First-principles data

We ran the learned potential PET-MAD, at its own relaxed structure and not DFT's on tetragonal Ca-Pt-Sn compound CaPtSn [I4_1md, No. 109] and found that its volume V after geometry optimisation with a machine-learned force field is 25.50 Å3/atom, its E_f (MLIP energies, MLIP-relaxed geometries) is -0.854 eV/atom and its machine-learned force field energy above the hull of competing phases at MLFF-optimised geometries is 137 meV atom⁻¹.
We ran the learned potential PET-MAD, at its own relaxed structure and not DFT's on monoclinic RhSi2P2 [Cc, No. 9] and found that its volume V after geometry optimisation with a machine-learned force field is 16.72 Å3/atom, its E_f (MLIP energies, MLIP-relaxed geometries) is -0.463 eV/atom and its machine-learned force field energy above the hull of competing phases at MLFF-optimised geometries is 68 meV atom⁻¹.